DFT results

formula & system & functional & Fe-S internuclear distance across the new bond in the optimized product structure [Å] \\
\hline
silanol-terminated SiO$_{2}$(101) in the α-cristobalite structure, α$_{OH}$ = 4.9 OH/nm² (single silanols only) & reaction O-Fe(C5H5)* + H2S → O-Fe(SH)* + CpH (co-reactant's ligand exchange; following O-H* + FeCp2 → O-Fe(C5H5)* + CpH; the grafted Fe is bonded to one O and one OH of the surface), surface cell area 1.63 nm² & r2SCAN+rVV10 & 2.23 \\